DFT results

| crystal | space group | functional | result |
|---|---|---|---|
| CaCuO3Sr | Imm2 | r2SCAN+U | nearest neighbours (Cu–O) 1.93 Å; nearest neighbours (Ca–O) 2.39 Å; nearest neighbours (Sr–O) 2.42 Å |
| KRuCl4 | P-1 | r2SCAN+rVV10 | mean Bader charge (K) 0.88 e; mean Bader charge (Ru) 1.20 e; mean Bader charge (Cl) -0.52 e |
| Ba2HfS4 | Pnma | r2SCAN+rVV10 | hole mass (along b) 0.60 m_e; hole mass (along c) 3.0 m_e; hole mass (along a) 3.6 m_e |
| lanthanum diarsenide | P21/c | r2SCAN+rVV10 | hole mass (at 32° from the normal to the ab plane) 0.34 m_e; hole mass (along b) 0.36 m_e; hole mass (at 32° from a) 4.3 m_e |
| Ag3F12KNa4 | Im-3 | HSE06 | calculated band gap 0.00 eV |
| AlRhZnZr | F-43m | r2SCAN | states at the Fermi level 0.27 per eV per atom |
| Mg4NiPt5 | P4/mmm | r2SCAN | states at Fermi level with spin-orbit coupling 0.44 per eV per atom; cohesive energy with spin-orbit coupling 4.41 eV/atom |
| PbNi2F9 | C2 | r2SCAN+U | mean Bader charge (Pb) 2.51 e; mean Bader charge (Ni) 1.67 e; mean Bader charge (F) -0.65 e |
| Rb2S3 | Cmc21 | r2SCAN+rVV10 | calculated least direct gap 1.64 eV |
| Er4Ni13C4 | Cmmm | r2SCAN | reflectance (450 nm) 49 %; reflectance (550 nm) 52 %; reflectance (633 nm) 54 %; reflectance (650 nm) 54 % |
| Cu3P7Sn | P21/m | r2SCAN+SOC | valence spin splitting 0.00 meV; valence spin splitting coefficient α 0.00 eV Å; conduction spin splitting 0.00 meV; conduction spin splitting coefficient α 0.00 eV Å |
| Rh3SbTe | Pmc21 | r2SCAN | field gradient Vzz (Sb) 20.9 ×10²¹ V/m²; field gradient's asymmetry (Sb) 0.08; quadrupole coupling size (Sb) 275 MHz; highest NQR line (Sb) 82.2 MHz; field gradient Vzz (Te) -12.0 ×10²¹ V/m²; field gradient's asymmetry (Te) 0.69 |
| spinel Y2CdS4 | Fd-3m | r2SCAN+rVV10 | bulk modulus 70 GPa |
| CuMnSnSe4 | Imma | r2SCAN | electrons per atom (filled shells, Cu 3d) 9.7; band centre from the Fermi level (filled shells, Cu 3d) -2.25 eV; electrons per atom (filled shells, Mn 3d) 5.3; band centre from the Fermi level (filled shells, Mn 3d) -3.51 eV; electrons per atom (filled shells, Sn 5s) 1.3; band centre from the Fermi level (filled shells, Sn 5s) -8.19 eV |
| CLa2ScSn | P4/mmm | r2SCAN | plasma frequency 2.82 eV; rms Fermi velocity 3.48 ×10⁵ m/s; resistivity times mean free path 22.3 ×10⁻¹⁶ Ω m²; lowest plasma frequency 2.69 eV; highest plasma frequency 3.05 eV; resistivity times mean free path along best axis 19.7 ×10⁻¹⁶ Ω m² |
| MgFe(SeO4)2 | I-4m2 | r2SCAN+U shifted to the HSE06 gap | calculated onset above band gap 2.32 eV; onset of direct absorption at 10 per μm 5.53 eV; direct absorption at 589 nm 0.00 per μm; efficiency of an ideal solar cell 0.5 μm thick by direct absorption 0.3 % |